DFT results

Formula  Symmetry  Theory  Result
Li1 O1 Rb1  Pnma  r²SCAN  Wulff-averaged surface energy 0.41 J m-2; area fraction of the dominant facet family in the Wulff shape 28 %; flatness of the equilibrium crystal habit 1.48; elongation of the equilibrium crystal habit 1.13; ECS sphericity 0.91; E_f of a 5 nm nanoparticle -1.464 eV per atom
Ag1 Li2 Nb1 O12 Si4  P2₁  r²SCAN  Wulff-averaged surface energy 0.33 J m-2; area fraction of the dominant facet family in the Wulff shape 81 %